1. NiPt2Zr (P4/mmm, no. 123): SevenNet-l3i5 (machine-learned potential) incompressibility 196 GPa
2. MgCs2I3Cl (Immm, no. 71): PET-MAD-S 1.6 (machine-learned potential) incompressibility 15 GPa
3. Mo2Ta5 (R-3m, no. 166): EAM (force field) incompressibility 207 GPa
4. Zr3ScO (Pm-3m, no. 221): PET-OMAD-S (machine-learned potential) incompressibility 118 GPa
5. InPt2Mg3 (P4/mmm, no. 123): DFT-HSE06 incompressibility 81 GPa
6. Ni3InSn2 (P6/mmm): SG4 incompressibility 128 GPa
7. MgSc2GeN4 (I-42m): DFT-PBEsol incompressibility 146 GPa
8. K2RbFrOCl2 (I4mm, no. 107): DFT-PBEsol incompressibility 16 GPa
9. Zr4Sn3HfC2 (Fmmm, no. 69): DFT-PBEsol incompressibility 111 GPa
10. TlCdPSe (R3m, no. 160): GAM incompressibility 38 GPa
11. Zn3CdMg2Te6 (P3m1, no. 156): MACE-MPA-0+D3(BJ) (machine-learned potential) incompressibility 46 GPa
12. Al3VZr2 (R-3m, no. 166): DFT-PBEsol incompressibility 127 GPa
13. FeRuZrSi (F-43m, no. 216): DFT-PBEsol incompressibility 228 GPa
14. SnHgAsSb (R3m, no. 160): PET-OMat-S (machine-learned potential) incompressibility 36 GPa
15. CuPtTi (P-6m2, no. 187): PET-OMAD-S (machine-learned potential) incompressibility 186 GPa
16. Sr4Sb2O (I4mm, no. 107): DFT-r2SCAN incompressibility 42 GPa